1. RbP2N3S [P21, #4]: r2SCAN+rVV10 calculated density 3.16 g cm⁻³, formation energy ΔEcp relative to the most competing phases 6 meV atom⁻¹, E_coh 4.42 eV atom⁻¹
2. NiCrVO5 [C2/c, #15]: DFT (r2SCAN) calculated density 4.33 g cm⁻³, formation energy ΔEcp relative to the most competing phases 45 meV atom⁻¹, E_coh 5.53 eV atom⁻¹
3. Pd3Cu [Pm-3m]: DFT (PBE) formation enthalpy -0.07 eV atom⁻¹
4. Rh4Ge3Sb6Te3 [R3, #146]: DFT (r2SCAN) calculated density 7.56 g cm⁻³, formation energy ΔEcp relative to the most competing phases 46 meV atom⁻¹, E_coh 3.84 eV atom⁻¹
5. CsSn2Cl5 [I4/mcm]: r2SCAN+rVV10 net magnetization 0.00 μB/atom
6. L21 Ni2MnSi: DFT (r2SCAN) calculated density 7.33 g cm⁻³, formation energy ΔEcp relative to the most competing phases 70 meV atom⁻¹, E_coh 4.74 eV atom⁻¹, DOS at the Fermi level 0.50 per eV per atom
7. K2NbCl4F2 [C2/m]: r2SCAN+rVV10 net magnetization 0.00 μB/atom
8. BaCo2(PO4)2 [P-3]: DFT (r2SCAN) site magnetic moment (max.) 2.44 μ_B, saturation magnetization 0.00 T, energy of the lowest non-ferromagnetic order relative to the ferromagnetic state -3 meV per magnetic atom
9. ScMoF6 [Fm-3m]: DFT (r2SCAN) compression modulus 102 GPa
10. CrB-type strontium monogermanide: DFT (r2SCAN) net magnetization 0.00 μB/atom
11. Rb2CO2(C2O4) [P2/m, #10]: DFT (r2SCAN) calculated density 2.78 g cm⁻³, E_coh 5.32 eV atom⁻¹
12. SrAcInO4 [C2/m, #12]: DFT (r2SCAN) formation enthalpy -2.80 eV atom⁻¹